Computed values

ZrO2(-111) (monoclinic, hydroxylated, bridging OH at 4.5 nm⁻²), surface O atom (bonded to H and Zr; accepting an H bond from O; 0.4 Å above the adsorbate-free surface's top heavy atom) beside intact adsorbed EtCOOH, adsorbed at an areal density of 0.75/nm² by r²SCAN on r²SCAN+rVV10 geometries (remark: at best metastable, as a reacted form is lower; a bond of the surface opens) → ground-state QTAIM charge of O -1.29 e, Bader charge of O with the core hole (hole charge included) -0.80 e
HfZrO4 in Pc, #7, La_Zr-V_O, ferroelectric orthorhombic phase with alternating (001) planes of Hf and Zr, q = -3, at the O site neighboring 2 Zr at 2.04–2.16 Å and 1 Hf at 2.13 Å by r2SCAN meta-GGA (remark: the vacancy's electrons may be shared out unevenly) → net atomic charge from Bader analysis for one O atom 2.4 Å from the center of the defect -1.32 e, net atomic charge from Bader analysis for one O atom 2.6 Å from the center of the defect -1.33 e, net atomic charge from Bader analysis for one Zr atom 2.7 Å from the center of the defect 1.87 e, ⟨q_Bader⟩ over 2 O atoms at 2.7 Å from the defect centre -1.33 e, net atomic charge from Bader analysis for one Hf atom 2.7 Å from the center of the defect 1.83 e, net atomic charge from Bader analysis for one O atom 2.9 Å from the center of the defect -1.33 e
α-cristobalite SiO2(101) surface with 4.9 single silanol groups per nm², surface O atom (bonded to Si, and to V of the adsorbate; 0.3 Å below the adsorbate-free surface's top heavy atom) beside the adsorbed product of the step O-VO(OiPr)2* + H → O-VO(OiPr)* + iPrOH (earlier: VO(OiPr)3 binds at O-H and loses OiPr as iPrOH), adsorbed at an areal density of 0.61/nm² by r²SCAN on r²SCAN+rVV10 geometries (remark: the product may have lower forms) → ground-state QTAIM charge of O -1.45 e, Bader charge of O with the core hole (hole charge included) -0.83 e
bare β-Ga2O3(010), surface O atom (bonded to 2 Ga, and to Si of the adsorbate; 0.2 Å below the adsorbate-free surface's top heavy atom; one of 2 alike) beside reacted SiH3(NiPr2) (split into C6H16NSi (on Ga and O) and H (on Ga)), coverage 0.73 per nm² by r²SCAN on r²SCAN+rVV10 geometries (remark: the surface is metastable, as it has a lower form; other products may be lower) → ground-state QTAIM charge of O -1.45 e, Bader charge of O with the core hole (hole charge included) -0.87 e, CLS_max − CLS_min for O 1s over like atoms (initial state) 0.07 eV
hydroxylated monoclinic HfO2(-111), with 2.3 terminal OH, 2.3 bridging OH and 2.3 H2O per nm², O atom (in C9H21O3Ti; bonded to C and Ti; one of 2 alike) of the adsorbed product of the step O-H* + Ti(OiPr)4 → O-Ti(OiPr)3* + iPrOH, coverage 0.76 per nm² by r²SCAN on r²SCAN+rVV10 geometries (remark: the product may have lower forms) → ground-state QTAIM charge of O -1.11 e, Bader charge of O with the core hole (hole charge included) -0.69 e, ΔN_Bader of the adsorbate (core-hole state minus ground state, overestimates charge transfer) 0.22, CLS_max − CLS_min for O 1s over like atoms (initial state) 0.07 eV
hydroxylated h-La2O3(0001) with 10.0 OH nm⁻², surface O atom (bonded to H and 2 La; accepting an H bond from O, donating an H bond to Cl; level with the adsorbate-free surface's top heavy atom) beside reacted SiHCl3 (split into Cl2HSi (on O) and Cl (on La)), adsorbed at an areal density of 0.83/nm² by r²SCAN on r²SCAN+rVV10 geometries (remark: one of several forms of this termination; the surface is metastable, as it has a lower form; other products may be lower; a little less sure, as it converged slowly) → Bader charge of O with the core hole (hole charge included) -0.83 e